Simulation summary

1. Ru (0001), bare, bis(cyclopentadienyl)ruthenium adsorbed on a full inhibitor layer of trimethoxy(propyl)silane (bound by Si(nPr)(OMe)3 → SiC6H15O3* + ½ H2; 1.9 per nm²), 1.57 nm² surface unit cell, gas-phase pressure of 10 Pa: transition-state theory on optB88-vdW//r²SCAN+rVV10 (remark: not checked against measurements; with estimated vibrations) log10 of the equilibrium fractional coverage by the intact molecule at 250 °C, ignoring reactions -4.9
2. the gas-phase reaction TiCp(OMe)3 → TiCpH(OMe)2 + HCHO: transition-state theory on r²SCAN-D4//PBE0-D3(BJ) (remark: not checked against measurements; the saddle lies below the separated products) log10 of the first-order rate coefficient at the high-pressure limit, in s⁻¹, at 200 °C -11.8, log10 of the first-order rate coefficient at the high-pressure limit, in s⁻¹, at 300 °C -7.5, log10 of the first-order rate coefficient at the high-pressure limit, in s⁻¹, at 400 °C -4.5
3. HCl adsorbed on the Rh(111) surface precovered with 6.0 × 10^14 N atoms/cm², cell cross-section 1.01 nm^2: optB88-vdW//rev-vdW-DF2 (remark: the same calculation in rev-vdW-DF2 missed its lab check on clean surfaces; the layer has a lower arrangement that the search missed) adsorbate binding energy (negative = attractive) -0.56 eV, adsorption energy difference from the bare surface (positive if weaker) -0.21 eV
4. OH substituting for S in freestanding monolayer 2H-MoS$_{2}$: r²SCAN+rVV10 (remark: the carrier is lower when delocalised; such values missed their lab check) (0/-) CTL above the VBM 2.17 eV, (0/-) CTL below the CBM -0.40 eV, position of the 0/-1 defect transition level relative to E$_{vac}$ -3.99 eV
5. baddeleyite-type hafnia, niobium substitutional on hafnium paired with a carbon substitutional on oxygen, defect charge -1, O site with CN = 4, C1 point symmetry: PBEsol at r²SCAN's lattice carbon–niobium bond distance in the defect center 1.931 Å
6. HfNiGa (P$\bar{6}$2m), r2SCAN-relaxed structure: r²SCAN+SOC Fermi velocity averaged over the Fermi surface 4.72 ×10⁵ m/s
7. breakup of the free negative ion SiHCl$_{2}$Br⁻ into SiHCl$_{2}$ and Br⁻ fragments: ωB97M-V//ωB97X-D3(BJ) (remark: not checked against measurements) 0 K dissociation energy 1.37 eV
8. 3C-SiC (F-43m) with Bi on 3.12% of the C sites (1.5×10²¹ cm⁻³), periodic array of neutral dopants, at the undoped r2SCAN lattice, no spin-orbit coupling: LAK on r²SCAN geometries (remark: not checked against measurements; the valence band edge is ill-defined) energy shift upon doping of the lowest component of the split valence band maximum -0.406 eV, spectral weight of the lowest VBM-derived level 58 %, doping-induced shift of the second-lowest sublevel of the split valence band edge 0.669 eV, Bloch spectral weight of the second level of the split VBM in order of increasing energy 38 %
9. Zn(acac)2 adsorbed on hydroxylated α-Al$_{2}$O$_{3}$(0001), with 15.3 bridging OH per nm², intact molecule, surface coverage 0.73 nm^-2: r²SCAN+rVV10 minimum Zn-O distance between adsorbate Zn and surface O 2.05 Å, minimum H-bond length, surface O-H···O (H···acceptor distance) 1.87 Å, largest Δd(Zn-O) on adsorption 0.095 Å, largest Δd(C-H) on adsorption 0.010 Å
10. polar orthorhombic zirconium dioxide, cobalt at an interstitial site: hybrid DFT (HSE06) (remark: a lower state may be missing; this method missed its lab check on levels) 300 K emission peak width (FWHM) for capture of a VBM hole by the +1 charge state 0.67 eV
11. AlN(0001), with NH2 on three in four of the top Al atoms and NH3 on the rest, butylphosphonic acid adsorbed, 1.00 nm² cell: transition-state theory on rev-vdW-DF2//r²SCAN+rVV10 (remark: not checked against measurements; the polar slab has an unscreened field) activation energy for molecular desorption from the Arrhenius equation at 250 °C 0.88 eV, log10 of the rate coefficient for molecular desorption in s⁻¹ at 150 °C 9.6, log10 of the rate coefficient for molecular desorption in s⁻¹ at 250 °C 11.6, log10 of the rate coefficient for molecular desorption in s⁻¹ at 350 °C 12.9
12. the gas-phase reaction MoCl5 → MoCl4 + Cl: a collision-limit estimate on PBE0-D3(BJ) (remark: not checked against measurements) log10(k∞,max/s⁻¹) at 200 °C -3.1, log10(k∞,max/s⁻¹) at 300 °C 0.3, log10(k∞,max/s⁻¹) at 400 °C 2.7
13. O interstitial in amorphous In-Ga-O (In:Ga = 2:1), site geometry at q = 0: peroxide, O(1)–In 2.26, 2.35 Å, O(2)–Ga 1.93 Å, O(2)–In 2.21, 2.40 Å: HISS (remark: a learned potential made the glass; not checked against measurements, and a related check on crystals missed; one site in one model; includes a lasting rearrangement of the glass) (0/2-) CTL below the CBM 1.79 eV, (0/2-) CTL above the VBM 1.73 eV
14. TiO$_{2}$ (rutile phase, 8-f.u. supercell, 1 Ti replaced with Ge), (110) film coherently strained to RuO$_{2}$, space group Cm, axes of the ideal rutile cell with a ≤ b: r²SCAN+rVV10 (remark: not checked against measurements; for one orientation of the dopants; the cell is polar, so this may be a frozen ferroelectric's response; undoped rutile TiO2 comes out much too soft; includes local shifts around the defects) ionic polarization calculated from formal charges 8.4 μC/cm²
15. PbTiO$_{3}$(001) thin-film capacitor (polar tetragonal P4mm phase) with Ir-terminated IrAl(001) electrodes at zero bias (short circuit), 17 cation layers, PbO-terminated, CsCl-type IrAl strained to match the film, abrupt interfaces, single domain: PBEsol on r²SCAN+rVV10 geometries (remark: the same calculation in r2SCAN+rVV10 missed its lab check; the electrode is strained by up to 8.3%; sensitive to the k-mesh; includes any change in the interface's bonding) n-type Schottky barrier for P away from the electrode relative to P toward it 0.04 eV
16. substitutional Sn on one Al site 1.1 Å below the Al-terminated Al$_{3}$Ti(110) surface: RPBE on rescaled rev-vdW-DF2 geometries (remark: the same calculation in rev-vdW-DF2 missed its lab check on pure metals) formation energy of substitutional Sn on the Al site (relative to bulk solid α-Sn and Al) 0.18 eV, energy of segregation from the corresponding site 4.0 Å deep to this site (negative if favorable) -0.49 eV